compound & space group & functional & real part of the dielectric constant at a wavelength of 633 nm & imaginary permittivity ε″ at 633 nm \\
\hline
La$_4$ZnTe$_3$ & Cmmm, No. 65 & r2SCAN+rVV10 & -0.33 & 5.1 \\